compound  system  method  remark  NQCC C_Q for ¹⁷O [MHz]
melt-quenched amorphous InGaZnO₄ (quench rate 270 K/ps)  O atom (bonded to 1 In, 1 Ga and 2 Zn; 3.59 Å from the defect) at an O vacancy (charge +2; the missing O was bonded to 1 In and 2 Ga; nearest metals Ga at 2.1 Å, In at 2.2 Å, Ga at 2.4 Å, Zn at 3.0 Å and Ga at 3.0 Å)  HSE06 on r²SCAN geometries  such values missed their lab check; a learned potential made the glass; includes a lasting rearrangement of the glass  -2.89